Computed values

MgGeZn₃O₅ (Imm2, #44) was studied in HSE06, where its computed band gap Eg equals 0.80 eV.
Within SevenNet-l3i5 (machine-learned potential), YAuS2 (P2/m) is found to have a formation energy from the elements of -1.25 eV atom⁻¹.
Within r2SCAN, Zr2CuGe (P4/mmm) (on the lattice of Ti2CuGe) is found to have a computed band gap Eg of 0.00 eV.
LiZnSBr (P3m1) was studied in PBEsol, where its frequency of the lowest Γ-point optical mode (negative values denote imaginary frequencies) equals 49.54 cm^-1, its orientationally averaged electronic relative permittivity εr,∞ equals 4.357, its Tr(κL)/3 at 300 K equals 7.002 W/(m·K), its κ_lat ⊥ c at 300 K equals 8.341 W/(m·K), its c-axis lattice thermal conductivity at 300 K equals 4.324 W/(m·K) and its average κL at 300 K (isotopically pure) equals 7.195 W/(m·K).
Sc₂HfVO (P4/mmm, #123) was studied in r2SCAN (remark: not the ground state), where its volume equals 17.0 A^3/atom.
Within r2SCAN, KInSi₂O₆ (C2/c, #15) is found to have a maximum phonon frequency at Γ (simulation cell) of 1028 cm^-1.
MnP-type PdSi (Pnma) (-1% biaxial strain in the (001) plane) was studied in r2SCAN+SOC, where its density of states within about 0.2 eV of the Fermi energy equals 0.264 states/eV per atom, its strain energy equals 2.096 meV/atom and its average in-plane stress (tensile positive) equals -2.296 GPa.
Within r2SCAN, ZnCrO4 (P2/c) is found to have a frequency of the lowest Γ-point optical mode (negative values denote imaginary frequencies) of -100.9 cm^-1.